DFT results

At the r2SCAN level, monoclinic ZnAs (zinc monoarsenide) (Cm, no. 8) shows a shear modulus of elasticity of 29.0 GPa, a modulus of elasticity in tension of 75.6 GPa, a transverse contraction ratio of 0.30, a density of 5.65 g/cm³, a bulk modulus B of 62.3 GPa and a universal elastic anisotropy (AU) of 3.1.
According to r2SCAN, monoclinic Ca2Ru2Ga3 (C2/m, no. 12) has an optical reflectivity R at 450 nm of 41 %, an optical reflectivity R at 550 nm of 50 %, an optical reflectivity R at 633 nm of 54 % and an optical reflectivity R at 650 nm of 55 %.
According to r2SCAN, Y3NiPd (C2/m) has a Fermi-level DOS projected onto Y 4d orbitals (per eV per Y atom) of 0.92, a Fermi-level DOS projected onto Ni 3d orbitals (per eV per Ni atom) of 0.33 and a Fermi-level DOS projected onto Pd 4d orbitals (per eV per Pd atom) of 0.11.
According to r2SCAN, CaLaMgSn (F-43m) has a n(Sn 5p) per atom summed over filled states of 3.4 and a tin 5p band centre (filled states only, Fermi level at zero) of -2.20 eV.
According to r2SCAN, trigonal Y9Al3N2 (P-3m1, no. 164) has a volume magnetization μ0M of 0.043 T and a spin polarisation P(EF) of 23 %.
At the r2SCAN level, monoclinic InGa2CrS6 (C2/c, no. 15) shows an electron effective mass in a direction tilted 5 degrees from the a axis of 1.4 m_0, an electron effective mass me* along the b direction of 1.7 m_0 and an electron effective mass me* at 5° from the (001) normal of 13 m_0.
According to r2SCAN+U, triclinic Mn5Ti(PO4)6 (P1, no. 1) has a stiffness matrix element C11 of 223 GPa, a stiffness matrix element C12 of 99.7 GPa, a stiffness matrix element C13 of 94.3 GPa, a stiffness matrix element C22 of 228 GPa, a stiffness matrix element C23 of 86.0 GPa and a stiffness matrix element C33 of 182 GPa.
According to r2SCAN, tetragonal VMn2Ga5 (I4/mmm, no. 139) has a mean atomic volume of 14.4 Å³ per atom.
According to r2SCAN, Hf2Pt9Au (P4/mmm) has a n(Hf 5d) per atom summed over filled states of 2.9, a hafnium 5d band centre (filled states only, Fermi level at zero) of -3.86 eV, a n(Pt 5d) per atom summed over filled states of 9.0, a platinum 5d band centre (filled states only, Fermi level at zero) of -3.42 eV, a n(Au 5d) per atom summed over filled states of 9.7 and a gold 5d band centre (filled states only, Fermi level at zero) of -4.18 eV.
At the r2SCAN level, Y2Ni3PdAs4 (P-4m2) shows an imaginary part of the dielectric constant due to interband transitions at 0.5 eV of 53, an imaginary part of the dielectric constant due to interband transitions at 0.75 eV of 49, an imaginary part of the dielectric constant due to interband transitions at 1 eV of 36, an imaginary part of the dielectric constant due to interband transitions at 1.25 eV of 24, an imaginary part of the dielectric constant due to interband transitions at 1.5 eV of 18 and an imaginary part of the dielectric constant due to interband transitions at 2 eV of 16.
At the r2SCAN level, NiRh5Al4 (P4/mmm) shows an optical reflectivity R at 450 nm of 54 %, an optical reflectivity R at 550 nm of 55 %, an optical reflectivity R at 633 nm of 57 % and an optical reflectivity R at 650 nm of 57 %.
At the r2SCAN level, rhombohedral Rh4B3 (R-3m, no. 166) shows an optical reflectivity R at 450 nm of 45 %, an optical reflectivity R at 550 nm of 49 %, an optical reflectivity R at 633 nm of 52 % and an optical reflectivity R at 650 nm of 53 %.
According to r2SCAN, orthorhombic Gd2SnS5 (Pbam, no. 55) has an avg. Bader vol. (Gd) of 16.3 Å³, an avg. Bader vol. (Sn) of 14.6 Å³ and an avg. Bader vol. (S) of 24.5 Å³.
According to r2SCAN shifted to the HSE06 gap, monoclinic CaOBr2 (Cm, no. 8) has an index of refraction at 21° to the a-axis for a wavelength of 589 nm of 1.76, a b-axis refractive index at 589 nm of 1.78 and a refractive index n for 589 nm light polarised at 26° to the c axis of 2.36.
According to r2SCAN, hexagonal SrCuGa (P-62m, no. 189) has an avg. Bader vol. (Sr) of 19.2 Å³, an avg. Bader vol. (Cu) of 22.4 Å³ and an avg. Bader vol. (Ga) of 24.2 Å³.
At the r2SCAN+rVV10 level, monoclinic Cs6HI2Cl3 (C2/m, no. 12) shows a H-site Vzz of -0.009 ×10²¹ V/m², a H quadrupolar asymmetry parameter ηQ of 0.98, an absolute value of eQV_zz/h at the hydrogen nucleus of 0.0006 MHz, a highest pure quadrupole resonance frequency of hydrogen of 0.0006 MHz, an I-site Vzz of -1.38 ×10²¹ V/m² and an I quadrupolar asymmetry parameter ηQ of 0.89.